Simulation summary

At the r2SCAN level, MnPt4Sn3Sr2 in No. 115 shows an occupation n_3d per Mn atom of 5.4, a DOS-weighted average of E − EF over occupied Mn 3d states of -3.48 eV, an occupation n_5d per Pt atom of 9.2, a DOS-weighted average of E − EF over occupied Pt 5d states of -3.41 eV, an occupation n_5s per Sn atom of 1.5 and a DOS-weighted average of E − EF over occupied Sn 5s states of -7.86 eV.

According to r2SCAN, LaNi2Pd3 in P6/mmm has a formation energy of -0.4 eV per atom.